According to r2SCAN, double perovskite WMgGdNaO$_6$ has an average partial charge on sodium by Bader partitioning of 0.89 e, an average partial charge on gadolinium by Bader partitioning of 2.18 e, an average partial charge on magnesium by Bader partitioning of 1.77 e, an average partial charge on tungsten by Bader partitioning of 3.12 e and an average partial charge on oxygen by Bader partitioning of -1.33 e.

At the r2SCAN+rVV10 level, NbLiRb$_2$Se$_4$ (space group Fddd) shows an average partial charge on rubidium by Bader partitioning of 0.83 e, an average partial charge on lithium by Bader partitioning of 0.86 e, an average partial charge on niobium by Bader partitioning of 1.67 e and an average partial charge on selenium by Bader partitioning of -1.05 e.